First-principles data

DFT (r2SCAN) run on orthorhombic BeN₂Th in Pnma, orthorhombic finished: energy of formation = -1.36 eV/atom
r2SCAN+rVV10 run on tetragonal RbSnTe₂ in I-42m, tetragonal finished: energy of formation = -0.69 eV/atom
DFT (r2SCAN) run on rhombohedral CdP₂S₂Ta₃ in R-3m, rhombohedral finished: energy of formation = -0.94 eV/atom
r2SCAN+U run on Mg4HgV3P16O48 in P-1 finished: energy of formation = -2.50 eV/atom